Calculated properties

HISS gives Y6Au4AlGa (Pmmm) a theoretical band gap of 0.0 eV.